Computed values

formula & space group & system & theory & remark & result \\
\hline
bare β-Si$_3$N$_4$ (10$\bar{1}$0) surface & - & surface N atom (bonded to 3 Si; 2.0 Å below the adsorbate-free surface's top heavy atom; one of 2 alike) beside intact adsorbed CO, adsorption density 0.76 nm⁻² & r2SCAN on r2SCAN+rVV10 geometries & a bond of the surface opens & ground-state q$_{Bader}$(N) -2.31 e; Bader charge of N with the core hole (hole charge included) -1.75 e \\
wurtzite AlN & P63mc & Ti on Al's site next to Zn on Al's site, charge 0 & r²SCAN & - & atoms-in-molecules (AIM) charge of one nitrogen atom 1.2 Å from the defect's center -1.95 e; atoms-in-molecules (AIM) charge of one nitrogen atom 2.1 Å from the defect's center -2.16 e; N Bader charge (mean of 2 atoms, 2.5 Å from defect centre) -2.25 e; N Bader charge (mean of 2 atoms, 3.1 Å from defect centre) -2.16 e; atoms-in-molecules (AIM) charge of one nitrogen atom 3.4 Å from the defect's center -2.25 e; Al Bader charge (mean of 2 atoms, 3.9 Å from defect centre) 2.41 e \\